At the r2SCAN level, ZrCrAl6 in P4/mmm, No. 123 shows an abs(C_Q) for Cr of 8.65 MHz and a frequency of the uppermost Cr NQR line of 4.32 MHz.